First-principles data

| Crystal | Space group | System | Functional | Defect formation enthalpy with the Fermi energy at midgap [eV] |
|---|---|---|---|---|
| AgMg<sub>2</sub>InSe<sub>4</sub> | I-42m | H<sub>i</sub> center, growth conditions giving the lowest defect formation energy | r²SCAN+rVV10 with HSE06 band edges | 1.44 |